| Compound | Case | Theory | Remark | Result |
|---|---|---|---|---|
| S-decorated coherent Ir(111)/Ru(0001) interface | one solute atom per 0.77 nm², with Ru strained 0.5% and 0.5% to fit a 1:1 surface-cell match at 0° rotation | r²SCAN | not checked against measurements; an idealized interface, with no sites tried inside the Ru; the conductor would break within itself first | fracture-surface segregation energy of a solute in Ir, from a bulk substitutional site to the Ir fracture surface, negative if bound -5.02 eV |
| O impurity at the Σ5 (310)[001] symmetric tilt grain boundary in face-centered cubic Ir | areal solute density 1/0.94 nm⁻² | r²SCAN | not checked against measurements | solute segregation energy at the fracture surface, lowest-energy site of both surfaces, relative to a substitutional site in bulk Ir (negative means attraction to the surface) -4.26 eV |
| F at the coincidence-site interface joining Ir(111) to TiN(001) | solute coverage 1 atom per 1.02 nm², 16:11 coincidence cell, 4.3° rotation, TiN strained 3.6% and 0.3% | r²SCAN | not checked against measurements; an idealized interface, with no sites tried inside the TiN | fracture-surface segregation energy of a solute in Ir, from a bulk substitutional site to the Ir fracture surface, negative if bound -4.34 eV |
| Cu at the coincidence interface of Ir(111) with β-Si3N4(0001) | one solute atom per 1.60 nm², matched at 25:3 surface cells, rotated by 30°, Si3N4 strained by 3.2% and 3.2% | r²SCAN | not checked against measurements; an idealized interface, with no sites tried inside the Si3N4; may not be fully relaxed; includes a transfer of charge that parted faces wouldn't have | ΔE_seg (free surface) for a solute moving from a bulk Ir substitutional site onto the Si₃N₄ fracture surface, negative if bound 0.37 eV |
| S at the coincidence heterointerface of Ir(111) on Si-terminated 3C-SiC(111) | solute coverage 1 atom per 0.77 nm², 4:3 coincidence cell, 30° rotation, SiC strained 1.9% and 1.9% | r²SCAN | not checked against measurements; an idealized interface, with no sites tried inside the SiC; the conductor would break within itself first; includes a transfer of charge that parted faces wouldn't have | ΔE_seg (free surface) for a solute moving from a bulk Ir substitutional site onto the SiC fracture surface, negative if bound -4.80 eV |
| Si at the Ir/TaN coincidence phase boundary, (111) plane of Ir against the Ta-terminated (0001) plane of WC-type TaN | solute coverage 1 atom per 1.02 nm², 16:13 coincidence cell, 13.9° rotation, TaN strained 2.7% and 2.7% | r²SCAN | not checked against measurements; an idealized interface, with no sites tried inside the TaN; the host has moments that may be an artifact; the conductor would break within itself first | fracture-surface segregation energy of a solute in Ir, from a bulk substitutional site to the Ir fracture surface, negative if bound -0.93 eV |
| silicon at the coincidence interface joining Ir(111) to a graphene bilayer | 1 solute per 0.83 nm², 13:16 surface-cell coincidence, twist 13.9°, graphene strain -0.5% and -0.5% | r2SCAN+rVV10 | not checked against measurements; an idealized interface, with no sites tried inside the graphene | free-surface segregation energy from a substitutional site in bulk Ir (negative if bound) (solute on the graphene fracture surface) 4.63 eV |
| F-segregated Ir(111)/Ti(0001) coincidence interface | one solute atom per 1.02 nm², with Ti strained 2.7% and 2.7% to fit a 16:13 surface-cell match at 13.9° rotation | r²SCAN | not checked against measurements; an idealized interface, with no sites tried inside the Ti; the interface's composition is only metastable; a lower structure may exist; a lower, rearranged form isn't counted; the conductor would break within itself first | E(solute on Ti fracture surface) − E(substitutional solute in bulk Ir) -7.57 eV |